Calculated properties

When NpSbTe (P4/nmm) is calculated with DFT (PBEsol), the energy of formation is -0.4 eV per atom.

We ran MACE-MPA-0 (machine-learned potential) on Y₃MnAl₃Si₂ (yttrium manganese aluminum silicide) (P-62m) and found that its energy of formation is -0.6 eV per atom.

When La2MoO2 (I4/mmm) is calculated with DFT (r2SCAN) (remark: doubtful: a missing or small moment may come from starting with too little spin, or none), the energy of formation is -1.6 eV per atom.

When Sn₃MgO₄ (tin magnesium oxide) (Amm2) is calculated with rVV10, the energy of formation is -1.7 eV per atom.

When ScGa₂AlN₄ (scandium gallium aluminum nitride) (Pmm2) is calculated with r²SCAN+rVV10 (remark: doubtful: it includes the strain energy of another functional's geometry), the energy of formation is -1.2 eV per atom.

We ran DFT (PBEsol) on TiNbN2 (R-3m) and found that its energy of formation is -1.6 eV per atom.

We ran DFT (r2SCAN) on GeSn₂Se₂Te (Fmm2) (remark: doubtful: it includes the strain energy of another functional's geometry) and found that its energy of formation is -0.3 eV per atom.

We ran BEEF-vdW on Sc₈C₂N₂Se₃S (C2/m) and found that its energy of formation is -1.5 eV per atom.

When Ag3SbTe4 (C2/m) is calculated with DFT (r2SCAN), the energy of formation is -0.1 eV per atom.

When Hf₃NbS₈ (hafnium niobium sulfide) (R-3m) is calculated with r²SCAN+D3(BJ), the energy of formation is -1.7 eV per atom.

When Mn₇Si (manganese silicide) (Fm-3m) is calculated with DFT (PBEsol) (remark: doubtful), the energy of formation is -0.1 eV per atom.

We ran DFT (PBEsol) on Ba₂IrPtO₆ (barium iridium platinum oxide) (P-3m1) and found that its energy of formation is -1.6 eV per atom.

We ran PET-OMat-S (machine-learned potential) on Tl₃AsSeS₂ (Cm) (remark: doubtful: it includes the strain energy of another functional's geometry) and found that its energy of formation is -0.3 eV per atom.

When Na₂Ge₂Se₅ (P2₁/c) is calculated with MACE-MPA-0 (machine-learned potential), the energy of formation is -0.6 eV per atom.

When Y₃CuSnSe₇ (yttrium copper tin selenide) (P6₃) is calculated with DFT (PBEsol), the energy of formation is -1.3 eV per atom.

We ran vdW-DF2 on MgPb₄Zn₂Te₇ (magnesium lead zinc telluride) (Imm2) (remark: doubtful: it includes the strain energy of another functional's geometry) and found that its energy of formation is -0.4 eV per atom.

We ran DFT (LDA) on Ta5Te2 (I4/mmm) and found that its energy of formation is -0.2 eV per atom.

We ran DFT (r2SCAN) on ZrHfO₄ (zirconium hafnium oxide) (Pmmm) and found that its energy of formation is -3.8 eV per atom.

We ran MACE-MPA-0 (machine-learned potential) on intermetallic TiWMn₄ (P-3m1) and found that its energy of formation is -0.2 eV per atom.

When Al₂TaC₂ (aluminum tantalum carbide) (C2/m) (C2/m order) is calculated with DFT (r2SCAN), the energy of formation is 0.0 eV per atom.

When Y₂Cu₄As₅ (yttrium copper arsenide) (I4/mmm) is calculated with DFT (PBEsol), the energy of formation is -0.6 eV per atom.

We ran r²SCAN+D3(BJ) on Hf₃TiS₈ (hafnium titanium sulfide) (R-3m) and found that its energy of formation is -1.8 eV per atom.

We ran TPSS on Cs₂MoF₆ (cesium molybdenum fluoride) (P-3m1) and found that its energy of formation is -2.7 eV per atom.

We ran DFT (r2SCAN) on SrAuP (strontium gold phosphide) (P-6m2) and found that its energy of formation is -1.0 eV per atom.